Computed values

compound; case; method; remark; energy of the transition state less that on the clean surface, both relative to the gas [eV]
reaction Ru(Me-amd)2(CO)2* → Ru(Me-amd)(CO)2* + Me-amd* on Ru(10-15) precovered with 11.8 H per nm²; 1.69 nm² cell, Me-amd: N,N'-dimethylacetamidinate; optB88-vdW//rev-vdW-DF2; "the same calculation in rev-vdW-DF2 missed its lab check on clean surfaces' barriers; the barrier may be far too high, as the path may not begin at the reactant's lowest pose; the saddle has no imaginary mode on a rigid slab; it binds differently on the clean surface"; 2.09
SiH3CH3* dissociation to CH3* and SiH3* on the Si-terminated CoSi2(111) surface at a precoverage of 5.4 Co nm⁻²; 1.12 nm² cell; optB88-vdW//rev-vdW-DF2; "the same calculation in rev-vdW-DF2 missed its lab check on clean surfaces' barriers; only an estimate, as no saddle converged; it binds differently on the clean surface"; -2.40
reaction Al(CH3)3* → Al(CH3)2* + CH3* on Rh(111) precovered with 1.3 hfac per nm²; 1.57 nm² cell, hfac: hexafluoroacetylacetonate; r²SCAN+rVV10//rev-vdW-DF2; "the same calculation in rev-vdW-DF2 missed its lab check on clean surfaces' barriers; the slab's lower magnetic state isn't used; the clean surface's cell may differ in width"; 0.04
bond cleavage in HCHO* to yield CH2* and O* on Ir(111) with an acetylacetonate adlayer of 3.1 ligands nm⁻²; 1.61 nm² cell, acac: acetylacetonate; r²SCAN+rVV10//rev-vdW-DF2; "the same calculation in rev-vdW-DF2 missed its lab check on clean surfaces' barriers; the layer has a lower arrangement that the search missed; the barrier may be too high, as the path starts above the reactants' lowest state; the search may have missed a lower arrangement of the layer; the clean surface's cell may differ in width"; 0.71
the reaction MoO2Br2* → MoO2Br* + Br* on Mo(321) precovered with 10.8 O per nm²; 1.11 nm² cell; RPBE//rev-vdW-DF2; "the layer rearranges into a higher form than its reference, and a lower one may exist; the clean surface's value is doubtful"; 3.56
reaction H2* + Cl* → HCl* + H* on Si-terminated C54-TiSi2(111) precovered with 10.3 Cl per nm²; 1.36 nm² cell; RPBE//rev-vdW-DF2; "the layer has a lower arrangement that the search missed; the barrier may be far too high, as the path may not begin at the reactant's lowest pose; the surface itself rearranges; may include a further rebuilding of the surface; a lower path, on which other bonds change too, may exist"; 1.63
the reaction Si2Cl6* → 2 SiCl3* on Ni-terminated δ-Ni2Si(100) (axes b < a < c) precovered with 3.8 Cl per nm²; 1.05 nm² cell; RPBE//rev-vdW-DF2; "the barrier may be too high, as the path starts above the reactants' lowest state; the surface itself rearranges; the layer rearranges into a higher form than its reference, and a lower one may exist; only an estimate, as no saddle converged; the clean surface's value is doubtful"; 0.85
reaction H2O* + O* → 2 OH* on Ni/Si-terminated NiSi(111) precovered with 13.0 O per nm²; 1.16 nm² cell; optB88-vdW//rev-vdW-DF2; "the same calculation in rev-vdW-DF2 missed its lab check on clean surfaces' barriers; the layer has a lower arrangement that the search missed; the surface itself rearranges; the layer rearranges into a lower form than its reference; may include a further rebuilding of the surface; the top lies below the separated reactants or products"; -1.99